DFT results

Compound, Space group, Case, Functional, Remark, Result
3C-silicon carbide, "F-43m, no. 216", "Ge_i, lowest-energy state along the hop path", HSE06 hybrid DFT, a rival form or path lies close; not checked against measurements, "lowest eigenvalue of the elastic dipole tensor in charge state 0 (positive for lattice expansion) 17.6 eV; middle principal value of the elastic dipole tensor Pij at q = 0 (positive = expands the crystal) 36.1 eV; elastic dipole tensor, max. principal value (q = 0, > 0 for expansion) 49.3 eV"
monoclinic HfO2, P21/c, "N on O's site next to interstitial H, in its lowest form at each charge", DD-r²SCAN, not checked against measurements, "lowest eigenvalue of the elastic dipole tensor in charge state 0 (positive for lattice expansion) -1.2 eV; middle principal value of the elastic dipole tensor Pij at q = 0 (positive = expands the crystal) 2.3 eV; elastic dipole tensor, max. principal value (q = 0, > 0 for expansion) 6.6 eV"
wurtzite aluminum nitride, "P63mc, no. 186", "As_i, lowest-energy state along the hop path", DFT (PBEsol), a rival form or path lies close; not checked against measurements, "minimum eigenvalue of the elastic dipole tensor P(q = -1), electron chemical potential at the VBM (positive for a defect that expands the host) 21.5 eV; middle eigenvalue of the elastic dipole tensor, charge state -1, EF at the valence band maximum (positive for lattice expansion) 31.4 eV; highest elastic dipole principal value for the defect with charge -1, Fermi level at the top of the valence band (expansion positive) 35.6 eV"
α-alumina, -, "(F_O–V_Al) defect complex, most stable geometry for each charge state", DD-r²SCAN, the supercell may bias an open shell's anisotropy; not checked against measurements, "minimum eigenvalue of the elastic dipole tensor P(q = -1), electron chemical potential at the VBM (positive for a defect that expands the host) 2.6 eV; middle eigenvalue of the elastic dipole tensor, charge state -1, EF at the valence band maximum (positive for lattice expansion) 7.7 eV; highest elastic dipole principal value for the defect with charge -1, Fermi level at the top of the valence band (expansion positive) 8.7 eV"
diamond cubic silicon, "Fd-3m, no. 227", "(Sb_Si–V_Si) defect complex, lowest-energy state along the hop path", r2SCAN meta-GGA, a rival form or path lies close; this method missed its lab check, "minimum eigenvalue of the elastic dipole tensor P(q = -1), electron chemical potential at the VBM (positive for a defect that expands the host) -21.6 eV; middle eigenvalue of the elastic dipole tensor, charge state -1, EF at the valence band maximum (positive for lattice expansion) 0.9 eV; highest elastic dipole principal value for the defect with charge -1, Fermi level at the top of the valence band (expansion positive) 0.9 eV"